First-principles data

Ti$_{2}$Co$_{2}$Zn [P4/mbm, tetragonal] was studied in r2SCAN meta-GGA, where its minimum titanium–cobalt bond distance d$_{min}$ equals 2.42 Å and its minimum cobalt–zinc bond distance d$_{min}$ equals 2.64 Å. Within r2SCAN+SOC, ReSi2O3(PO4)3 [P-1] is found to have a spin-splitting energy ΔE (VB) of 0.00 meV, a valence-band spin-splitting constant of 0.00 eV Å, a spin-splitting energy ΔE (CB) of 0.00 meV and a spin-splitting coefficient α$_{CB}$ of 0.00 eV Å. Within r2SCAN meta-GGA, PbBiMnO6 [P-31c] is found to have a Pb 6s projected DOS at the Fermi level (states/eV per Pb atom) of 0.55, a Pb 6p projected DOS at the Fermi level (states/eV per Pb atom) of 0.020, a Bi 6s projected DOS at the Fermi level (states/eV per Bi atom) of 0.028, a Bi 6p projected DOS at the Fermi level (states/eV per Bi atom) of 0.031, a Mn 3d projected DOS at the Fermi level (states/eV per Mn atom) of 0.24 and an O 2p projected DOS at the Fermi level (states/eV per O atom) of 0.18. Sn$_{3}$Sb$_{4}$ [R$\bar{3}$m, rhombohedral] was studied in r2SCAN+rVV10, where its spectral reflectance R(λ) at 450 nm equals 86 %, its spectral reflectance R(λ) at 550 nm equals 85 %, its spectral reflectance R(λ) at 633 nm equals 85 % and its spectral reflectance R(λ) at 650 nm equals 85 %. Within r2SCAN meta-GGA, Sc$_{6}$IrPt$_{5}$ [Cmmm, orthorhombic] is found to have a minimum scandium–platinum bond distance d$_{min}$ of 2.80 Å and a minimum scandium–iridium bond distance d$_{min}$ of 2.81 Å. D019 Fe$_{3}$Sn [P6$_{3}$/mmc, hexagonal] was studied in r2SCAN meta-GGA, where its average interband contribution to Im(ε) in the 800–2500 nm range equals 30. Within r2SCAN meta-GGA, Ba$_{2}$Ru$_{3}$O$_{9}$ [I23, cubic] is found to have a Ba 5d projected DOS at the Fermi level (states/eV per Ba atom) of 0.014, a Ru 4d projected DOS at the Fermi level (states/eV per Ru atom) of 0.35 and an O 2p projected DOS at the Fermi level (states/eV per O atom) of 0.067. Y5GaS5 [C2/m] was studied in r2SCAN meta-GGA, where its average atomic basin volume of yttrium from Bader analysis equals 15.3 Å^3, its average atomic basin volume of gallium from Bader analysis equals 32.6 Å^3 and its average atomic basin volume of sulfur from Bader analysis equals 31.2 Å^3. Within r2SCAN meta-GGA, BaNiCuSi [P-3m1] is found to have a volume-normalized absorption cross section of a small nanosphere in water (400–700 nm) of 27 μm²/μm³ and a volume-normalized absorption cross section of a small nanosphere in water (700–1350 nm) of 5.8 μm²/μm³. MgNi$_{2}$RhN [P4/mmm, tetragonal] was studied in r2SCAN meta-GGA, where its spectral reflectance R(λ) at 450 nm equals 38 %, its spectral reflectance R(λ) at 550 nm equals 44 %, its spectral reflectance R(λ) at 633 nm equals 48 % and its spectral reflectance R(λ) at 650 nm equals 49 %. SrTaAsO$_{6}$ [P312, trigonal] was studied in r2SCAN meta-GGA, where its n(Ta 5d) per atom summed over filled states equals 2.3, its DOS-weighted average of E − E$_{VBM}$ over occupied Ta 5d states equals -3.22 eV, its n(As 4s) per atom summed over filled states equals 0.6, its DOS-weighted average of E − E$_{VBM}$ over occupied As 4s states equals -8.50 eV, its n(As 4p) per atom summed over filled states equals 1.1 and its DOS-weighted average of E − E$_{VBM}$ over occupied As 4p states equals -4.95 eV. Bi$_{4}$As$_{3}$Te [Pm, monoclinic] was studied in r2SCAN+rVV10, where its N(E$_{F}$) including spin-orbit coupling equals 0.35 per eV per atom.